Within r²SCAN molecular dynamics, a primary N recoil in Si3N4 (β-Si3N4 type, primary knock-on atom on a 3-fold axis with 3 bonds to Si, simulation cell of 182 atoms at 0 K, initial velocity along [0.03 -0.27 0.24 1], at 41° to the vector to a bonded neighbour, aimed 0.9 Å off the N atom 2.7 Å ahead, one run at a recoil energy of 17.2 eV) is found to have a displacement of the primary knock-on atom from its lattice site at 293.1 fs of 1.90 Å. Within r²SCAN molecular dynamics, a primary Si recoil in Si (space group Fd-3m, #227) (single 15.7 eV recoil event, 4 Si nearest neighbours, 144-atom supercell at 0 K, initial velocity ~3° from [221] and 19° from the vector to one of those neighbours, aimed to miss the Si atom 2.2 Å ahead by 0.8 Å) is found to have a displacement of the primary knock-on atom from its lattice site at 3.27 fs of 0.34 Å, a displacement of the primary knock-on atom from its lattice site at 5.54 fs of 0.56 Å, a displacement of the primary knock-on atom from its lattice site at 8.06 fs of 0.77 Å, a displacement of the primary knock-on atom from its lattice site at 11.22 fs of 0.98 Å, a displacement of the primary knock-on atom from its lattice site at 16.68 fs of 1.17 Å and a displacement of the primary knock-on atom from its lattice site at 24.25 fs of 1.35 Å. Within r²SCAN molecular dynamics, a primary O recoil in Al2O3 (structure: corundum, PKA coordination: 4 Al, cell: 190 atoms, temperature: 0 K, recoil angle to a bond axis: ~3° (away from that neighbor), angle from head-on to a bonded neighbor: 45°, angle to c axis: 60°, impact parameter: 1.0 Å (O atom 4.5 Å ahead), recoil energy: 35.7 eV, one trajectory) is found to have a displacement of the primary knock-on atom from its lattice site at 28.14 fs of 3.84 Å, a displacement of the primary knock-on atom from its lattice site at 41.01 fs of 4.79 Å, a displacement of the primary knock-on atom from its lattice site at 62.95 fs of 4.98 Å, a displacement of the primary knock-on atom from its lattice site at 92.64 fs of 4.89 Å, a displacement of the primary knock-on atom from its lattice site at 140.79 fs of 4.90 Å and a displacement of the primary knock-on atom from its lattice site at 208.53 fs of 5.14 Å. A recoiling As atom in GaAs (space group F-43m) (bonded to 4 Ga, 144-atom cell at 0 K, kicked about 3° off [100], 52° from pointing at a bonded neighbour, on a line that passes 1.9 Å from the Ga atom 4.3 Å ahead, one trajectory after a recoil of 13.1 eV) was studied in r²SCAN molecular dynamics, where its displacement of the primary knock-on atom from its lattice site at 62.1 fs equals 2.61 Å, its displacement of the primary knock-on atom from its lattice site at 92.14 fs equals 3.24 Å, its displacement of the primary knock-on atom from its lattice site at 137.14 fs equals 3.67 Å, its displacement of the primary knock-on atom from its lattice site at 204.64 fs equals 4.12 Å, its displacement of the primary knock-on atom from its lattice site at 302.14 fs equals 4.48 Å and its displacement of the primary knock-on atom from its lattice site at 452.14 fs equals 5.23 Å. A primary C recoil in SiC (space group P6_3mc, #186) (polytype 4H, site: one of the inequivalent positions, coordination: 4 Si, cell: 192 atoms at 0 K, recoil direction: [-0.03 -0.97 1 0.8], angle to bonded-neighbor direction: 57°, impact parameter: 1.6 Å to Si lying 4.1 Å ahead, recoil energy: 22.6 eV, one run) was studied in r²SCAN molecular dynamics, where its displacement of the primary knock-on atom from its lattice site at 2.36 fs equals 0.44 Å, its displacement of the primary knock-on atom from its lattice site at 3.55 fs equals 0.65 Å, its displacement of the primary knock-on atom from its lattice site at 4.78 fs equals 0.86 Å, its displacement of the primary knock-on atom from its lattice site at 7.43 fs equals 1.27 Å, its displacement of the primary knock-on atom from its lattice site at 11.18 fs equals 1.78 Å and its displacement of the primary knock-on atom from its lattice site at 16.42 fs equals 2.38 Å. Within r²SCAN molecular dynamics, a recoiling N atom in AlN (space group P63mc) (wurtzite structure, bonded to 4 Al, 192-atom cell at 0 K, kicked along [-1 0.57 0.43 0.55], 33° from pointing at a bonded neighbour, on a line that passes 1.0 Å from the Al atom 1.6 Å ahead, one trajectory after a recoil of 20.6 eV) is found to have a displacement of the primary knock-on atom from its lattice site at 292.05 fs of 4.41 Å.